| compound | symmetry | system | functional | remark | result |
|---|---|---|---|---|---|
| spinel CdCr2S4 | Fd-3m | +1% biaxial strain in the (001) plane | PET-OMat-S (machine-learned potential) | - | energy difference ΔE with respect to the unstrained lattice 0.889 meV/atom; avg. in-plane stress (+ = tension) 0.786 GPa |
| Ca2NBr | R-3m | +0.75% (0001) biaxial strain | SevenNet-0 (machine-learned potential) | - | energy difference ΔE with respect to the unstrained lattice 0.959 meV/atom; avg. in-plane stress (+ = tension) 0.962 GPa |
| α-GeSe | - | under uniaxial strain of -1.5% in the [001] direction | r2SCAN+rVV10 | - | energy difference ΔE with respect to the unstrained lattice 0.505 meV/atom; uniaxial stress (tension positive) -0.354 GPa |
| TiSiN2O | Cc | +2.4% (010) biaxial strain | r2SCAN | - | energy difference ΔE with respect to the unstrained lattice 9.992 meV/atom; avg. in-plane stress (+ = tension) 4.978 GPa |
| dolomite-type BaB2TiO6 | - | under uniaxial strain of +1% in the [0001] direction | PBEsol | - | energy difference ΔE with respect to the unstrained lattice 0.111 meV/atom; uniaxial stress (tension positive) 0.553 GPa |
| InGa2N3 | Cm | +3% biaxial strain parallel to (001), zero out-of-plane strain | GFN1-xTB (tight binding) | - | energy difference ΔE with respect to the unstrained lattice 15.91 meV/atom; avg. in-plane stress (+ = tension) 5.549 GPa |
| WSeTe | - | sheet, +6% uniaxial strain along the shortest lattice vector, other dimensions fixed | vdW-DF2 | - | energy difference ΔE with respect to the unstrained lattice 26.94 meV/atom; uniaxial stress (tension positive) 3.724 N/m |
| beta-Li2SO4 | P21/c | -2.25% uniaxial strain along [010] | r2SCAN | - | energy difference ΔE with respect to the unstrained lattice 1.079 meV/atom; uniaxial stress (tension positive) -1.273 GPa |
| ScBiFe2O6 | R3 | -1.5% (0001) biaxial strain | MACE-MPA-0 (machine-learned potential) | - | energy difference ΔE with respect to the unstrained lattice 4.894 meV/atom; avg. in-plane stress (+ = tension) -4.223 GPa |
| Pb2AlNbO6 | Pmm2 | +1.5% (001) biaxial strain | LDA | doubtful | energy difference ΔE with respect to the unstrained lattice 5.245 meV/atom |
| tetragonal Nb4N3 | - | +2% (001) biaxial strain | SevenNet-0 (machine-learned potential) | - | energy difference ΔE with respect to the unstrained lattice 12.31 meV/atom; avg. in-plane stress (+ = tension) 7.977 GPa |
| monoclinic CsHSO4 | - | under uniaxial strain of -2.4% in the [100] direction | SevenNet-0 (machine-learned potential) | - | energy difference ΔE with respect to the unstrained lattice 0.646 meV/atom; uniaxial stress (tension positive) -0.531 GPa |
| parascandolaite (KMgF3) | - | under uniaxial strain of -1.5% in the [110] direction | PBEsol | - | energy difference ΔE with respect to the unstrained lattice 1.288 meV/atom; uniaxial stress (tension positive) -1.813 GPa |
| Hf3ZrN4 | C2/m | under uniaxial strain of +2% in the [001] direction, other dimensions fixed | PBEsol | doubtful | energy difference ΔE with respect to the unstrained lattice 6.589 meV/atom |
| InGaAlP3 | P3m1 | +2% biaxial strain parallel to (0001), zero out-of-plane strain | PET-OMat-S (machine-learned potential) | - | energy difference ΔE with respect to the unstrained lattice 9.222 meV/atom; avg. in-plane stress (+ = tension) 3.123 GPa |
| TiSnSe4 | - | sheet, -0.8% in-plane biaxial strain | PET-MAD-S 1.6 (machine-learned potential) | - | energy difference ΔE with respect to the unstrained lattice 1.217 meV/atom; mean in-plane 2D stress (positive = tensile) -0.617 N/m |
| wurtzite BeO | P63mc | +0.5% biaxial strain in the (0001) plane | MACE-MPA-0 (machine-learned potential) | - | energy difference ΔE with respect to the unstrained lattice 0.516 meV/atom; avg. in-plane stress (+ = tension) 2.303 GPa |
| GaAlNP | Pmm2 | +1% (001) biaxial strain | PBE | - | energy difference ΔE with respect to the unstrained lattice 1.529 meV/atom; avg. in-plane stress (+ = tension) 1.653 GPa |
| Fe3Co10Pt | P3m1 | +2% (0001) biaxial strain | EAM (force field) | - | energy difference ΔE with respect to the unstrained lattice 7.984 meV/atom; avg. in-plane stress (+ = tension) 5.341 GPa |
| LaAgZn | P-6m2 | under uniaxial strain of +1% in the [11-20] direction | PET-MAD-S 1.6 (machine-learned potential) | - | energy difference ΔE with respect to the unstrained lattice 0.256 meV/atom; uniaxial stress (tension positive) 0.389 GPa |
| CoNi2Si6 | Immm | -2.4% (001) biaxial strain | MACE-MPA-0 (machine-learned potential) | - | energy difference ΔE with respect to the unstrained lattice 15.08 meV/atom; avg. in-plane stress (+ = tension) -7.968 GPa |
| KIn2CP | P4mm | -2.25% (110) biaxial strain | r2SCAN | - | energy difference ΔE with respect to the unstrained lattice 7.545 meV/atom; avg. in-plane stress (+ = tension) -2.087 GPa |
| Hf5CN4 | R-3m | +2% (0001) biaxial strain | PBEsol | doubtful | energy difference ΔE with respect to the unstrained lattice 14.29 meV/atom |
| GaBNP | P-6m2 | +1.2% (0001) biaxial strain | CHGNet 0.3.0+D3(BJ) (machine-learned potential) | - | energy difference ΔE with respect to the unstrained lattice 5.699 meV/atom; avg. in-plane stress (+ = tension) 4.540 GPa |